Computed values

Within DFT-r2SCAN, the Mo2GaC MAX phase(10-10) surface (d_slab = 13.1 Å) is found to have a density of states within about 0.2 eV of the Fermi level of 0.732 states/eV per atom.